Computed values

Calculations on CaZnAsI [Pmm2] with PBE+D3(BJ) yield a formation energy of -0.73 eV/atom.
Calculations on Mn2SSe [P3m1] (biaxially strained by +1.6% in the (10-10) plane) with PBEsol (remark: not the ground state; doubtful) yield a density of states within about 0.2 eV of the Fermi level of 0.400 states/eV per atom and a spin polarisation near the Fermi level of -40.12 %.
Calculations on Na2CO3 [C2/m] ((010) in-plane biaxial strain of +2%, no out-of-plane cell relaxation) with HSE06@PBE yield a computed band gap of 5.83 eV.
Calculations on Al4P2AsSb [Pmm2] with r2SCAN yield a computed band gap of 0.87 eV.
Calculations on InB3N4 [Imm2] (pressurized to 3 GPa) with LAK yield a density of states within about 0.2 eV of the Fermi level of 0.034 states/eV per atom.
With PET-OMat-S (machine-learned potential), we obtain for AuCuIn2 [P-3m1] a shear modulus (Hill average) of 13.94 GPa, a Young's modulus (Hill average) of 39.16 GPa, an elastic constant C11 of 76.41 GPa, an elastic constant C12 of 67.20 GPa, an elastic constant C13 of 50.55 GPa and an elastic constant C33 of 131.1 GPa.
Calculations on PbHgS2 [R-3m] (pressurized to 4 GPa) with PET-OMAD-S (machine-learned potential) yield a volume of 21.5 Å³/atom.
With PBEsol, we obtain for Pb2Bi [P6/mmm] (remark: without LO-TO splitting) a highest zone-center phonon of 87 cm-1.
Experimentally, unstrained BaTiO3 (tetragonal, P4mm) has a smallest direct gap of 3.05 eV (single crystal, 298 K, from k^2 extrapolation, optical absorption edge). Calculations on BaTiO3 [Amm2] (+0.75% biaxial strain in the (010) plane) with GW (G0W0 from PBE) yield a computed smallest direct gap of 3.939 eV.
Calculations on ZrBeSi [P6_3/mmc] ((10-10) in-plane biaxial strain of +1.5%, no out-of-plane cell relaxation) with HSE06 yield a computed band gap of 0.00 eV.
With rSCAN, we obtain for ZrSiC2 [R3m] a formation energy of -0.10 eV/atom.
With PBE, we obtain for Ga2AlAs3 [Imm2] (biaxially strained by +1.6% in the (001) plane) a computed band gap of 0.65 eV.